Simulation summary

Calculations on diffusion of the pair of substitutional In and a vacancy on Ni sites along the Σ3 (111)[1-10] symmetric tilt grain boundary in CsCl-type NiAl with RPBE (remark: not checked against measurements) yield a segregation energy from the same defect in bulk NiAl (negative if bound) of -1.66 eV.

With PBEsol, we obtain for diffusion of the interstitial N along the coincidence interface of NiAl(110) with Ta-terminated WC-type TaN(0001) (matched at 13:20 surface cells, rotated by 16.1°, TaN strained by 1.5% and -0.6%) (remark: the same calculation in r2SCAN missed its lab check; an idealized interface) a segregation energy from the same defect in bulk NiAl (negative if bound) of -2.79 eV.